Computed values

r2SCAN gives rhombohedral Li2PaSbO6 (space group R-3, No. 148) a formation energy of -2.62 eV/atom.

r2SCAN gives monoclinic LaCe5N6 (space group C2/m, No. 12) a formation energy of -1.67 eV/atom.

r2SCAN predicts that LiRuPdSi (space group F-43m) has a formation energy of -0.60 eV/atom.

r2SCAN predicts that Na3Zn2PdO6 (space group C2/m) has a formation energy of -1.35 eV/atom.